Computed values

cubic Au3Sn in Fm-3m by PBEsol -> density 15.74 g/cm3, mean nearest-neighbour (NN) spacing 2.897 Å, a-axis lattice constant 6.690 Å, ⟨d⟩ from the Au site to its 8 NNs 2.897 Å
hexagonal U2Ta in P6/mmm by r²SCAN -> density 19.00 g/cm3, mean nearest-neighbour (NN) spacing 2.806 Å, a-axis lattice constant 4.839 Å, unit cell dimension c 2.831 Å, ⟨d⟩ from the Ta site to its 14 NNs 3.089 Å
trigonal SbNi8CuSn2 in P3m1 by r²SCAN -> density 9.684 g/cm3, mean nearest-neighbour (NN) spacing 2.526 Å, a-axis lattice constant 4.162 Å, unit cell dimension c 10.20 Å, ⟨d⟩ from the Sb site to its 8 NNs 2.525 Å
A15 V3Au, -1% uniaxial deformation along [001] by r²SCAN -> density 10.27 g/cm3, mean nearest-neighbour (NN) spacing 2.478 Å, min. Au–1NN distance 2.692 Å, longest center-to-vertex distance in the Au coordination polyhedron 2.711 Å, mean ε_trans 0.237 %
monoclinic TaTi2W3Al2 in C2 by r²SCAN -> density 11.46 g/cm3, mean nearest-neighbour (NN) spacing 2.569 Å, a-axis lattice constant 7.051 Å, lattice parameter b 7.122 Å, unit cell dimension c 5.093 Å, angle β between the conventional lattice vectors a and c 90.73 degrees
monoclinic GaAl7Sb2As6 in Pm by r²SCAN -> density 4.047 g/cm3, mean nearest-neighbour (NN) spacing 2.478 Å, a-axis lattice constant 7.108 Å, lattice parameter b 4.101 Å, unit cell dimension c 13.61 Å, angle β between the conventional lattice vectors a and c 100.1 degrees
monoclinic C2H6N4Se2 in P2_1/c by HSE06+D3 -> density 2.520 g/cm3, mean nearest-neighbour (NN) spacing 1.181 Å, a-axis lattice constant 6.307 Å, lattice parameter b 4.755 Å, unit cell dimension c 12.02 Å, angle β between the conventional lattice vectors a and c 116.9 degrees
cubic Cs3InBr6 in Fm-3m by r²SCAN -> density 3.748 g/cm3, mean nearest-neighbour (NN) spacing 3.068 Å, a-axis lattice constant 12.07 Å, ⟨d⟩ from the In site to its 6 NNs 2.679 Å
monoclinic ZrV2SeS5 in Cm by r2SCAN+rVV10 -> density 4.029 g/cm3, mean nearest-neighbour (NN) spacing 2.393 Å, a-axis lattice constant 5.878 Å, lattice parameter b 10.44 Å, unit cell dimension c 5.809 Å, angle β between the conventional lattice vectors a and c 90.02 degrees
tetragonal TiV5C4 in P4/m by r²SCAN -> density 6.157 g/cm3, mean nearest-neighbour (NN) spacing 2.157 Å, a-axis lattice constant 5.678 Å, unit cell dimension c 2.934 Å, ⟨d⟩ from the Ti site to its 4 NNs 2.186 Å
orthorhombic Ni2CuAl in Pmmn by r²SCAN -> density 7.661 g/cm3, mean nearest-neighbour (NN) spacing 2.454 Å, a-axis lattice constant 4.082 Å, lattice parameter b 5.324 Å, unit cell dimension c 4.147 Å, ⟨d⟩ from the Al site to its 12 NNs 2.533 Å
hexagonal K4Na2PBi in P-6m2 by PBEsol -> density 2.690 g/cm3, mean nearest-neighbour (NN) spacing 3.254 Å, a-axis lattice constant 5.447 Å, unit cell dimension c 10.62 Å, ⟨d⟩ from the P site to its 11 NNs 3.418 Å
Cs4TlAs3 in Pmm2 by r²SCAN -> density 4.740 g/cm3, mean nearest-neighbour (NN) spacing 3.218 Å, a-axis lattice constant 4.421 Å, lattice parameter b 5.655 Å, unit cell dimension c 13.46 Å, ⟨d⟩ from the As site to its 2 NNs 2.619 Å
β-cristobalite-type germanium oxide in I-42d by HSE06 -> density 3.497 g/cm3, mean nearest-neighbour (NN) spacing 1.740 Å, a-axis lattice constant 5.120 Å, unit cell dimension c 7.579 Å, ⟨d⟩ from the Ge site to its 4 NNs 1.740 Å [lab value: GeO2 (phase not stated): density 4.228 g/cm³ (given as specific gravity)]
tetragonal MgZrCoIn in P4_222 by PBEsol -> density 6.840 g/cm3, mean nearest-neighbour (NN) spacing 2.750 Å, a-axis lattice constant 6.586 Å, unit cell dimension c 6.477 Å
tetragonal Pb6Mg2TeSSe6 in I4mm by r²SCAN -> density 7.131 g/cm3, mean nearest-neighbour (NN) spacing 2.864 Å, a-axis lattice constant 6.109 Å, unit cell dimension c 24.03 Å, ⟨d⟩ from the Mg site to its 6 NNs 2.951 Å
cubic neon in Fm-3m by HSE06+D3 (remark: doubtful: two programs disagree under rVV10) -> density 1.801 g/cm3, mean nearest-neighbour (NN) spacing 2.974 Å, a-axis lattice constant 4.206 Å, ⟨d⟩ from the Ne site to its 12 NNs 2.974 Å [lab value: a = 4.43 Å (fcc, single crystal, 0 K); Ne (solid, Fm-3m): density 1.434 g/cm³ (24.56 K, solid at melting point)]
tetragonal Li6LaSc in P4/mmm by r²SCAN -> density 2.040 g/cm3, mean nearest-neighbour (NN) spacing 3.036 Å, a-axis lattice constant 5.304 Å, unit cell dimension c 6.526 Å, average distance from the Li site to its first coordination shell 3.298 Å
tetragonal Zn3Sn2Se5 in I4/mmm by r²SCAN -> density 6.176 g/cm3, mean nearest-neighbour (NN) spacing 2.688 Å, a-axis lattice constant 4.010 Å, unit cell dimension c 27.71 Å, ⟨d⟩ from the Zn site to its 6 NNs 2.796 Å
cubic ordered Hf0.5Zr0.5W2 in F-43m by r²SCAN -> density 15.16 g/cm3, mean nearest-neighbour (NN) spacing 2.844 Å, a-axis lattice constant 7.608 Å, ⟨d⟩ from the W site to its 6 NNs 2.690 Å
monoclinic RuRhCo4 in C2/m by PBEsol -> density 9.714 g/cm3, mean nearest-neighbour (NN) spacing 2.448 Å, a-axis lattice constant 8.292 Å, lattice parameter b 4.505 Å, unit cell dimension c 4.954 Å, angle β between the conventional lattice vectors a and c 125.7 degrees
trigonal NiPd3InSb in P3m1 by r²SCAN -> density 10.47 g/cm3, mean nearest-neighbour (NN) spacing 2.657 Å, a-axis lattice constant 4.508 Å, unit cell dimension c 5.537 Å, ⟨d⟩ from the Sb site to its 11 NNs 2.822 Å
monoclinic Cu4CrTe3Se in Cm by PBEsol -> density 6.598 g/cm3, mean nearest-neighbour (NN) spacing 2.437 Å, a-axis lattice constant 8.063 Å, lattice parameter b 8.167 Å, unit cell dimension c 7.065 Å, angle β between the conventional lattice vectors a and c 123.8 degrees
rhombohedral LiMgPt3Si in R3m by r²SCAN -> density 11.38 g/cm3, mean nearest-neighbour (NN) spacing 2.532 Å, a-axis lattice constant 5.412 Å, unit cell dimension c 11.12 Å, ⟨d⟩ from the Li site to its 16 NNs 3.041 Å